{"compound": "gallium monoselenide", "space_group": "P6₃/mmc", "method": "HSE06", "remark": "doubtful: it includes the strain energy of another functional's geometry", "energy relative to the I4/mmm structure [meV/atom]": 103.1}
{"compound": "Sr₂InBi₅", "space_group": "Cmmm", "method": "rMS-RPBEl", "remark": "doubtful: it includes the strain energy of another functional's geometry", "energy relative to the I4/mmm structure [meV/atom]": 8.73}
{"compound": "Ge₂Si", "space_group": "I4/mmm", "system": "optimized from the MoSi₂ prototype", "method": "HSE06", "remark": "doubtful: it includes the strain energy of another functional's geometry", "energy relative to the I4/mmm structure [meV/atom]": 31.59}